Simulation summary

Ge(SiH$_3$)$_2$(OH)-SiH$_3$ + H$_2$SO$_5$ reaction in water (Ge–Si bond oxidation, cluster model of SiGe), 3 more explicit waters, c(etchant) = 1 mol/L, etchant preassembled, oxidation in one step; ωB97M-V/C-PCM//B3LYP-D4 (remark: this method missed its lab check); relative Gibbs energy of the pre-reactive complex (25 °C, separated reactants as zero) 2.7 kJ/mol; free-energy barrier relative to infinitely separated reactants, Ge-O forms, Si-O forms, Ge-Si breaks, O-O breaks, 2 H transfers, 25 °C 83.3 kJ/mol; product-complex free energy at 25 °C, referenced to the free reactants -434.1 kJ/mol